compound & symmetry & case & functional & four-phonon percentage of the total scattering rate of heat-carrying phonons & coherences' conductivity κC as a percentage of total lattice thermal conductivity \\
\hline
NZP-type BaO24P6Zr4 & - & temperature: 300 K & r²SCAN & 17 & 42 \\
O12Rh2S3 & R-3, rhombohedral & temperature: 600 K & r²SCAN & 29 & 42 \\
Ga5O12Yb3 & Ia-3d, cubic & temperature: 600 K & r²SCAN & 6 & 28 \\
Ba2SrB6O12 & R-3c & at 300 K & r²SCAN & 7 & 12 \\